When the reaction Ti-O + HF → Ti-F + H-O of one molecule with one Ti-O bond in vitreous SrTiO<sub>3</sub> (at one 1.84 Å bond picked for a low product, with the attacked Ti bonded to 5 O, and the leaving O to 1 Ti and 4 Sr at angles of 89°, 95°, 105° and 159° to the bond, in the product) is calculated with r2SCAN+rVV10 (remark: a learned potential made the glass; other bonds change too; the molecule falls apart with no barrier; the attacked bond doesn't fully break), the distance from the attacked Ti to the leaving O is 2.29 Å, the distance from the attacked Ti to the molecule's F is 2.11 Å, the distance from the molecule's F to the transferred H is 3.15 Å and the distance from the leaving O to the transferred H is 0.97 Å.